DFT results

Crystal  Symmetry  Theory  Result
Na2LiUSe4  Fmmm  r2SCAN  conduction-band effective mass along c 6.0 m_0; me* along a 7.6 m_0; electron effective mass along [010] 40 m_0
LiMnBO3  P-6  r2SCAN+U  stiffness coefficient c11 207 GPa; stiffness coefficient c12 76.9 GPa; stiffness coefficient c13 56.1 GPa; stiffness coefficient c33 151 GPa; stiffness coefficient c44 11.8 GPa
Ra2Sr2Sb2O  I4/mmm  r2SCAN+rVV10  calculated smallest direct gap including spin–orbit coupling (SOC) 0.60 eV
oxygen  P42/mnm  r2SCAN+rVV10  principal EFG component Vzz at the O site 14.2 ×10²¹ V/m²; asymmetry parameter of the electric field gradient at O 0.01; magnitude of the O quadrupole coupling constant 8.79 MHz; maximum oxygen nuclear quadrupole resonance (NQR) frequency 2.64 MHz
Pd2RuO6  P42/mnm  r2SCAN  plasma frequency 1.58 eV; square root of the mean-square Fermi velocity 1.54 ×10⁵ m/s; ρ0λ product 35.8 ×10⁻¹⁶ Ω m²; lowest Drude plasma frequency 1.49 eV; maximum Drude plasma frequency 1.63 eV; ρ0λ along the best axis 34.7 ×10⁻¹⁶ Ω m²
dimanganese phosphide  P4/nmm  r2SCAN  Re εr at 633 nm wavelength 8.5; imaginary permittivity ε″ at 633 nm 24
Zr3NbIn2  Cmmm  r2SCAN  reflectivity (450 nm) 54 %; reflectivity (550 nm) 55 %; reflectivity (633 nm) 56 %; reflectivity (650 nm) 56 %
SrMn(SeO3)2  P21/c  r2SCAN+U  E above hull 0.0 meV/atom; calculated density 4.14 g/cm^3
KAgCoCl5  C2/c  r2SCAN+U+rVV10  calculated smallest direct band-gap energy Eg,dir 0.35 eV
CaLa8Co4  C2/m  r2SCAN  ΔHf 0.03 eV atom⁻¹
thortveitite-type calcium pyroarsenate  -  r2SCAN  mh at 38° to [001] 2.8 m_0; effective mass of holes in the b direction 3.3 m_0; mh at 38° to the (100) plane normal 4.2 m_0
Pr2SiO4Te  Pbcm  r2SCAN  number of 5d electrons per praseodymium atom in filled states 1.4; occupied Pr 5d band centre relative to the VBM -4.26 eV; number of 3p electrons per silicon atom in filled states 0.9; occupied Si 3p band centre relative to the VBM -6.41 eV; number of 2p electrons per oxygen atom in filled states 5.0; occupied O 2p band centre relative to the VBM -4.81 eV
CsAgGa2Br8  P-3  r2SCAN+rVV10 shifted to the HSE06 gap  refractive index n (λ → ∞) 1.88; electronic dielectric constant 3.55; refractive index n (λ = 589 nm) 1.93; birefringence Δn at long wavelengths 0.013; refractive-index anisotropy at 589 nm 0.014; Abbe number (νd) 27
AlSiAsSe  P3m1  r2SCAN+rVV10  mean Bader atomic volume of aluminum 7.2 Å^3; mean Bader atomic volume of silicon 20.9 Å^3; mean Bader atomic volume of arsenic 31.4 Å^3; mean Bader atomic volume of selenium 36.6 Å^3
Na3Y2MnSe6  C2/m  r2SCAN  number of 4d electrons per yttrium atom in filled states 1.8; number of 3d electrons per manganese atom in filled states 5.2; centroid of the occupied Mn 3d PDOS (EF = 0) -3.31 eV; number of 4p electrons per selenium atom in filled states 4.9; centroid of the occupied Se 4p PDOS (EF = 0) -2.19 eV
CaZn2Ga2  I4/mmm  r2SCAN  plasma frequency 6.84 eV; square root of the mean-square Fermi velocity 10.2 ×10⁵ m/s; ρ0λ product 11.0 ×10⁻¹⁶ Ω m²; lowest Drude plasma frequency 6.15 eV; maximum Drude plasma frequency 7.16 eV; ρ0λ along the best axis 10.1 ×10⁻¹⁶ Ω m²